Calculated properties

PBEsol run on diffusion of the interstitial H along the (112)[1-10] symmetric tilt grain boundary in C11b WSi2 (remark: not checked against measurements) finished: defect formation energy at the boundary minus that of the same defect in bulk WSi2 = -1.10 eV
PBEsol run on diffusion of the W vacancy along the coincidence interface of tetragonal WSi2(110) with Ti-terminated TiN(111), matched at 4:9 surface cells, rotated by 0.2°, TiN strained by 1.2% and 0.4% (remark: the same calculation in r2SCAN missed its lab check; an idealized interface) finished: defect formation energy at the boundary minus that of the same defect in bulk WSi2 = -1.62 eV
r2SCAN run on diffusion of the Si vacancy along the coincidence interface of tetragonal WSi2(110) with Ta-terminated WC-type TaN(0001), matched at 4:9 surface cells, rotated by 0.2°, TaN strained by 3.1% and 2.3% (remark: this method missed its lab check; an idealized interface) finished: defect formation energy at the boundary minus that of the same defect in bulk WSi2 = -1.40 eV